DFT results

rev-vdW-DF2 gives the dissociation of adsorbed H2O into adsorbed OH and H on F-precovered Rh(111) (11.9 F atoms per nm²) (supercell area of 1.01 nm²) an O-H bond length in the transition state (breaking bond) of 1.69 Å, a ν‡ (magnitude of the imaginary frequency, fixed slab) of 768 cm-1, a net atomic Bader charges summed over the adsorbate in the transition state of -0.08 e and a zero-point vibrational energy correction to the forward reaction barrier of -0.22 eV.

r²SCAN predicts that diffusion of the pair of substitutional W and a vacancy on Si sites in bulk MnP-type NiSi (remark: not checked against measurements) has an Em of 1.25 eV.